First-principles data

hafnium(IV) carbide (HfC) in Fm-3m, vacancy-mediated migration of Sn, replacing hafnium, with a hafnium-site vacancy as its partner | RPBE on r2SCAN geometries (remark: the same calculation in r2SCAN missed its lab check; a lower resting form isn't counted; a lower path may be missing) | activation energy of diffusion at a fixed vacancy concentration 3.94 eV
RuTi in Pm-3m, vacancy-mediated migration of Si, replacing ruthenium, with a ruthenium-site vacancy as its partner | optB86b-vdW on r2SCAN geometries (remark: the same calculation in r2SCAN missed its lab check; a structure wasn't relaxed in its final electronic state; an upper bound) | activation energy of diffusion at a fixed vacancy concentration 3.72 eV
iridium(IV) oxide (IrO<sub>2</sub>) in P4<sub>2</sub>/mnm, vacancy-mediated migration of Ti, replacing iridium, with an iridium-site vacancy as its partner | optB86b-vdW on r2SCAN geometries (remark: the same calculation in r2SCAN missed its lab check; a lower path may be missing) | activation energy of diffusion at a fixed vacancy concentration 4.45 eV
ditantalum carbide (Ta<sub>2</sub>C) in P-3m1, vacancy-mediated migration of K, replacing tantalum, with a tantalum-site vacancy as its partner | r²SCAN (remark: this method missed its lab check) | activation energy of diffusion at a fixed vacancy concentration 2.02 eV